Computed values

crystal & system & method & remark & result \\
\hline
AlN & (Ca$_{Al}$–Zr$_{Al}$) defect complex, charge 0, atom: N with 2 Al at 1.85 Å, 1 Zr at 2.00 Å and 1 Ca at 2.23 Å, 2.0 Å from the defect & HSE06 ΔSCF on r2SCAN geometries & such values missed their lab check & core-level N 1s binding-energy shift (relative to the perfect crystal) -0.52 eV \\
α-cristobalite SiO$_2$(101) slab with single (Q3) silanols at a coverage of 4.9 nm⁻² & N atom (in C6H17N2OZr; bonded to 2 C and Zr; one of 2 alike) of the adsorbed product of the step O-Zr(NEtMe)3* + H2O → O-Zr(NEtMe)2(OH)* + HNEtMe (earlier: Zr(NEtMe)4 binds at O-H and loses NEtMe as HNEtMe), coverage 0.61 per nm² & PBEsol ΔSCF on r2SCAN+rVV10 geometries & not checked against measurements; the product may have lower forms & core-level N 1s binding-energy shift (relative to N bonded to 2 C and Zr in gaseous Zr(NEtMe)4) 0.09 eV \\